Crystal	Case	Method	Remark	Infrared intensity (per cell, summed over both in-plane directions) [km/mol]
SiO2(101) (α-cristobalite, 4.9 single silanols/nm²)	band of the O-H stretch of hydrogen-bonded OH bonded to Si (the higher in wavenumber of 2 such; one mode per cell) at the reacting site after the step Hf-O-H* + ZnEt2 → Hf-O-ZnEt* + C2H6 (earlier: HfCl4 binds at O-H and loses Cl as HCl, then H2O replaces the grafted group's Cl with OH, releasing HCl (three times)), cell covering 1.6 square nanometres	PBEsol	not checked against measurements; another conformer than in r2SCAN+rVV10; the product may have lower forms; rough, from few k-points	1600